Calculations on FeNi$_{2}$O$_{3}$ (P$\bar{3}$m1, no. 164) with CHGNet 0.3.0 (machine-learned potential) yield a volume per atom of 9.7 Å^3/atom.
With PBE, we obtain for K4Sb2O5 (Amm2) (-2.4% uniaxial strain along [001]) a volume per atom of 21.3 Å^3/atom.
Calculations on ordered Ba$_{0.5}$Sr$_{0.5}$GaAs (Pm, no. 6) with PBE yield a volume per atom of 28.4 Å^3/atom.
Calculations on Co$_{3}$Ni$_{2}$Si$_{10}$ (I4/mmm, no. 139) ((110) biaxial strain, ε = -2.4%) with GFN1-xTB (tight binding) yield a volume per atom of 14.0 Å^3/atom.